DFT results

| Formula | Case | Functional | Remark | Mean bulk cation–anion polar displacement along the out-of-plane direction [Å] |
|---|---|---|---|---|
| CoSi2(001)/Pca2_1-Hf0.5Zr0.5O2(001)/CoSi2(001) junction in short circuit with Si termination of both electrodes | 8 cation planes thick, ordered alloy, fluorite-type CoSi2 strained to fit the film, abrupt single-domain model, polarization counted from cubic fluorite, with 1/2 O added for each outermost cation at its top interface, polarized away from the top interface | r²SCAN+rVV10 | not checked against measurements | 0.29 |
| short-circuited capacitor of tetragonal P4mm PbZr0.5Ti0.5O3(001) with Rh-terminated RhAl(001) electrodes | 16 cation planes thick, ending in (Zr,Ti)O2 below and PbO above, ordered alloy, CsCl-type RhAl strained to fit the film, abrupt single-domain model, polarized away from the top interface | r²SCAN+rVV10 | not checked against measurements | 0.42 |
| short-circuited capacitor of tetragonal P4mm KNbO3(001) with Ir-terminated IrAl(001) electrodes | 16 cation planes thick, ending in NbO2 below and KO above, CsCl-type IrAl strained to fit the film, abrupt single-domain model, polarized toward the top interface, reached by spontaneous reversal from the opposite polarity | r²SCAN+rVV10 | not checked against measurements | 0.14 |
| polar Pca2_1 Hf0.5Zr0.5O2(001) slab between the Ti faces of two TiN(111) electrodes shorted together | 8 cation planes thick, ordered alloy, rock-salt TiN strained to fit the film, single domain, polarization counted from cubic fluorite, with Si in place of all the outermost cations at its top interface, polarized toward the top interface | r²SCAN+rVV10 | not checked against measurements | 0.29 |
| a shorted capacitor of wurtzite Zn0.67Mg0.33O (0001) between Au(111) electrodes | 8 cation planes thick, ordered alloy with zigzag chains of the rarer cation, fcc Au strained to fit the film, abrupt single-domain model | r²SCAN+rVV10 | not checked against measurements | 0.61 |